Calculated properties

## GaMg₂ (P6₃/mmc, No. 194), (0001) surface, 7.2 Å slab
optB86b-vdW results
remark: doubtful
average DOS within approximately ±0.2 eV of the Fermi level: 0.508 states/eV per atom

## Zn₂AuPd₈ (C2/m, No. 12), (001) surface, 17.8 Å slab
DFT-PBEsol results
average DOS within approximately ±0.2 eV of the Fermi level: 0.878 states/eV per atom

## MnV₁₀ (C2/m, No. 12), (100) surface, 20.6 Å slab
DFT (LDA) results
average DOS within approximately ±0.2 eV of the Fermi level: 1.424 states/eV per atom

## Mg2YAs2, (11-20) film, about 11 Å thick (on the ordered crystal's own axes), with Al for the outermost Mg
DFT (LDA) results
average DOS within approximately ±0.2 eV of the Fermi level: 0.241 states/eV per atom

## Ta₂TiSi₂ (P4/mbm, No. 127)
DFT-PBEsol results
average DOS within approximately ±0.2 eV of the Fermi level: 0.289 states/eV per atom
Hill shear modulus: 136.2 GPa
VRH-averaged elastic modulus E: 334.5 GPa
elastic stiffness coefficient c11: 381.2 GPa
elastic stiffness coefficient c12: 103.0 GPa
elastic stiffness coefficient c13: 135.3 GPa

## SnInCu (R3̄m, No. 166)
r2SCAN+SOC results
average DOS within approximately ±0.2 eV of the Fermi level: 0.350 states/eV per atom

## Sc2ZrZn, (110) film, about 9 Å thick (on the ordered crystal's own axes)
mTASK results
average DOS within approximately ±0.2 eV of the Fermi level: 0.424 states/eV per atom

## Al₂Y₄O (I4/mmm, No. 139), (100) surface, 11.4 Å slab
SOGGA results
average DOS within approximately ±0.2 eV of the Fermi level: 0.858 states/eV per atom

## BaMn2Bi2 (I4/mmm), (100) surface, 4.5 Å film
hybrid DFT (HSE06) results
remark: not the ground state
average DOS within approximately ±0.2 eV of the Fermi level: 0.414 states/eV per atom
near-E_F spin polarization: -41.09 %
largest local spin magnetic moment μ_spin: 4.517 μ_B

## InAgTi (P6₃/mmc, No. 194), (112̄0) surface, 9.3 Å slab
HSE12s results
average DOS within approximately ±0.2 eV of the Fermi level: 0.769 states/eV per atom

## Ga₂Ni₈Sb, (001) slab, around 11 Å in thickness, indices relative to the ordered structure's axes, outermost Ni exchanged for Pt
DFT (r2SCAN) results
average DOS within approximately ±0.2 eV of the Fermi level: 0.815 states/eV per atom

## Ru₂MoNb₃ (P4/mmm, No. 123)
HLE17 results
remark: doubtful
average DOS within approximately ±0.2 eV of the Fermi level: 0.943 states/eV per atom